Computed values

Cd2MgZnTe4 (space group I-4), Au substituting for Cd (site 2 of 2), 1 in 8 by GGA-PBE -> substitution energy 1.5 eV